DFT results

Task: estimate the HSE06 result for trigonal Ba$_2$SrS$_3$ (P$\bar{3}$m1, No. 164).
Answer: theoretical widest gap near the Fermi level 3.181 eV and theoretical gap between filled and empty levels 3.181 eV

Q: What does HSE06 give for a (110)-oriented slab of MgGeO$_3$ (~8 Å thick, outermost O replaced by S)?
A: The ionization energy is 6.61 eV.

Task: estimate the WC result for rhombohedral RuNi$_2$Cu$_2$ (11$\bar{2}$0) (R$\bar{3}$m, No. 166) (d$_{slab}$ = 6.4 Å).
Answer: density of states within about 0.2 eV of the Fermi level 1.103 states/eV per atom, spin polarisation near the Fermi level -20.88 % and largest spin moment on one atom 0.470 μB

Task: estimate the r2SCAN+SOC result for orthorhombic LaGa (Cmcm, No. 63).
Answer: density of states within about 0.4 eV of the Fermi level 0.552 states/eV per atom

Q: What does rev-vdW-DF2 give for Al6Te5Se3 (Pm)?
A: The density is 4.814 g/cm³, the mean distance to the nearest neighbour is 2.604 Å, the lattice constant a is 6.937 Å, the lattice constant b is 3.920 Å, the lattice constant c is 13.28 Å and the β of the conventional cell is 98.04 °.

Task: estimate the HSE06 result for the (110) surface of Ru2Co2NiSi10 (C2/m) (9.1 Å film).
Answer: theoretical band gap 0.00 eV

Q: What does rMS-RPBEl give for tetragonal LaTaO$_4$ (I4$_1$/a, No. 88) (remark: doubtful: it includes the strain energy of another functional's geometry)?
A: The energy of formation is -3.08 eV/atom.

Task: estimate the PBEsol result for TaNb2Si6 (C222).
Answer: density of states within about 0.4 eV of the Fermi level 0.313 states/eV per atom, shear modulus (Hill average) 149.0 GPa, Young's modulus (Hill average) 354.7 GPa, highest zone-centre vibration of the computed cell 402.6 cm⁻¹, Poisson's ratio (Hill average) 0.191 and longitudinal speed of sound in a polycrystal 7.526 km/s

Task: estimate the MS-PBEl result for a neutral carbon vacancy defect (Vac$_\text{C}$) (next to 4 Ta and 2 Zr) in tetragonal ZrTa$_3$C$_4$ (I4/mmm, No. 139) (supercell of 32 atoms).
Answer: density of states within about 0.4 eV of the Fermi level 0.305 states/eV per atom

Task: estimate the MACE-MPA-0 (machine-learned potential) result for a neutral indium vacancy defect (Vac$_\text{In}$) (site 6 of 6) in trigonal In$_3$N$_2$P (P3m1, No. 156) (36 atoms per supercell, pure elements as reference).
Answer: defect formation energy 3.35 eV

Q: What does LAK give for cubic FrAt (110) (Pm$\bar{3}$m, No. 221) (d$_{slab}$ = 16.5 Å)?
A: The theoretical smallest direct gap is 2.660 eV.

Q: What does PBEsol give for trigonal Zr$_2$N$_2$Te (P$\bar{3}$m1, No. 164)?
A: The volume is 16.4 Å³/atom.